DFT results

Formula & Symmetry & System & Functional & E_surf [J/m^2] \\
\hline
As2 Bi1 Ga3 & I-4m2 & (100) slab, 8.5 Å film & PBE & 0.41 \\